Zr2Be2Tl (P4/mbm), (211) surface by r²SCAN → surface energy γ 1.96 J/m2